Calculated properties

Mg2Si2As3P [C2] / DD-r2SCANH with spin-orbit coupling / energy by which the lowest direct gap exceeds the band gap with the DD-r2SCANH functional 0.00 eV
Se₅Sn [C2/m] / DD-r2SCANH with spin-orbit coupling / energy by which the lowest direct gap exceeds the band gap with the DD-r2SCANH functional 0.51 eV
orthorhombic AsZn / DD-r2SCANH with spin-orbit coupling / energy by which the lowest direct gap exceeds the band gap with the DD-r2SCANH functional 0.44 eV
MgGa2SiN4 [I-42m] / DD-r2SCANH with spin-orbit coupling / energy by which the lowest direct gap exceeds the band gap with the DD-r2SCANH functional 0.18 eV
AlCdSbSe [R3m] / DD-r2SCANH with spin-orbit coupling / energy by which the lowest direct gap exceeds the band gap with the DD-r2SCANH functional 0.00 eV
AgO₈Ta₃ [Ibam] / DD-r2SCANH with spin-orbit coupling / energy by which the lowest direct gap exceeds the band gap with the DD-r2SCANH functional 0.00 eV
AgAl₅Se₈ [F4̄3m] / DD-r2SCANH with spin-orbit coupling / energy by which the lowest direct gap exceeds the band gap with the DD-r2SCANH functional 0.00 eV
Mg₄N₄Ti [Cmcm] / DD-r2SCANH / energy by which the lowest direct gap exceeds the band gap with the DD-r2SCANH functional 0.02 eV
BBiO₃ [P2₁/c] / DD-r2SCANH with spin-orbit coupling / energy by which the lowest direct gap exceeds the band gap with the DD-r2SCANH functional 0.09 eV
orthorhombic O₃SnSr [Pnma] / DD-r2SCANH with spin-orbit coupling / energy by which the lowest direct gap exceeds the band gap with the DD-r2SCANH functional 0.04 eV
Cd₄MgO₅ [I4̄] / DD-r2SCANH with spin-orbit coupling / energy by which the lowest direct gap exceeds the band gap with the DD-r2SCANH functional 0.00 eV
Cd2ZnTe3 [Cc] / DD-r2SCANH with spin-orbit coupling / energy by which the lowest direct gap exceeds the band gap with the DD-r2SCANH functional 0.00 eV
As₂Ge₃P [C2/m] / DD-r2SCANH with spin-orbit coupling / energy by which the lowest direct gap exceeds the band gap with the DD-r2SCANH functional 0.09 eV
LiGeAsTe [Pca21] / DD-r2SCANH with spin-orbit coupling / energy by which the lowest direct gap exceeds the band gap with the DD-r2SCANH functional 0.34 eV
Ag₂GeS₃ [Cmc2₁] / DD-r2SCANH with spin-orbit coupling / energy by which the lowest direct gap exceeds the band gap with the DD-r2SCANH functional 0.16 eV
AgAlMg₂Se₄ [I4̄2m] / DD-r2SCANH with spin-orbit coupling / energy by which the lowest direct gap exceeds the band gap with the DD-r2SCANH functional 0.00 eV
Mo₂O₈Zr [C2/m] / DD-r2SCANH with spin-orbit coupling / energy by which the lowest direct gap exceeds the band gap with the DD-r2SCANH functional 0.15 eV
K2ZnGeS4 [I-4] / DD-r2SCANH with spin-orbit coupling / energy by which the lowest direct gap exceeds the band gap with the DD-r2SCANH functional 0.00 eV
F₄H₇N [R3c] / DD-r2SCANH / energy by which the lowest direct gap exceeds the band gap with the DD-r2SCANH functional 0.03 eV
NbO₆ScSr₂ [P2₁/c] / DD-r2SCANH with spin-orbit coupling / energy by which the lowest direct gap exceeds the band gap with the DD-r2SCANH functional 0.03 eV
AlSb / DD-r2SCANH with spin-orbit coupling / energy by which the lowest direct gap exceeds the band gap with the DD-r2SCANH functional 0.56 eV
Na2PtH2F8 [C2/m] / DD-r2SCANH with spin-orbit coupling / energy by which the lowest direct gap exceeds the band gap with the DD-r2SCANH functional 0.00 eV
Bi₆O₁₉Sr₄ [I23] / DD-r2SCANH with spin-orbit coupling / energy by which the lowest direct gap exceeds the band gap with the DD-r2SCANH functional 0.00 eV
O₅Sc₂Sr₂ [Ima2] / DD-r2SCANH with spin-orbit coupling / energy by which the lowest direct gap exceeds the band gap with the DD-r2SCANH functional 0.00 eV
Cs₃F₆La [C2/m] / DD-r2SCANH with spin-orbit coupling / energy by which the lowest direct gap exceeds the band gap with the DD-r2SCANH functional 0.00 eV
H₆OsSr₂ [Fm3̄m] / DD-r2SCANH with spin-orbit coupling / energy by which the lowest direct gap exceeds the band gap with the DD-r2SCANH functional 0.12 eV
Cu2MgSiTe4 [I-4] / DD-r2SCANH with spin-orbit coupling / energy by which the lowest direct gap exceeds the band gap with the DD-r2SCANH functional 0.18 eV
BaCuInS₃ [Cmcm] / DD-r2SCANH with spin-orbit coupling / energy by which the lowest direct gap exceeds the band gap with the DD-r2SCANH functional 0.00 eV
Ag₂BeSiTe₄ [I4̄] / DD-r2SCANH with spin-orbit coupling / energy by which the lowest direct gap exceeds the band gap with the DD-r2SCANH functional 0.15 eV
antimonselite (Sb₂Se₃) / DD-r2SCANH with spin-orbit coupling / energy by which the lowest direct gap exceeds the band gap with the DD-r2SCANH functional 0.03 eV
LiInW2O8 [C2/c] / DD-r2SCANH with spin-orbit coupling / energy by which the lowest direct gap exceeds the band gap with the DD-r2SCANH functional 0.12 eV
Al₂CaO₄ [P2₁/m] / DD-r2SCANH / energy by which the lowest direct gap exceeds the band gap with the DD-r2SCANH functional 0.00 eV